Simulation summary

Within PBE, Al3In3P5As in P1, no. 1 is found to have an enthalpy of formation of -0.40 eV per atom.